Mg2SnS4 (space group Pnma), Na substituting for Mg (site 1 of 2), 1 in 8 | DFT-PBE | substitutional energy: 2.24 eV
N2TiZr (space group R-3m), W substituting for Zr (WZr), 1/7 substitution | WC (remark: doubtful: it includes the strain energy of another functional's geometry) | substitutional energy: 3.40 eV
HfN4Ti7 (space group Amm2), P substituting for N (PN) (site 1 of 3), 1/8 substitution | DFT-PBEsol | substitutional energy: 2.68 eV
titanium monoboride (space group Pnma), N substituting for B (NB), 1/16 substitution | DFT-PBE | substitutional energy: 0.31 eV
Au3CuSn4 (space group P-3m1), As substituting for Sn (AsSn) (next to 3 Au and 3 Cu), 1/16 substitution | DFT (r2SCAN) (remark: doubtful) | substitutional energy: 0.57 eV
CoNi2Si6 (space group Immm), Zn substituting for Si (ZnSi) (next to 2 Co and 2 Ni), 1/24 substitution | r2SCAN+SOC (remark: doubtful: it includes the strain energy of another functional's geometry) | substitutional energy: 0.48 eV
Cd5BeS3Se3 (space group P3m1), P substituting for S (site 1 of 3), 1 in 12 | DFT-PBEsol | substitutional energy: 2.16 eV
W2S3Se (space group Pmm2), Re substituting for W (site 3 of 4), 1 in 8 | DFT (r2SCAN) (remark: doubtful: it includes the strain energy of another functional's geometry) | substitutional energy: 1.84 eV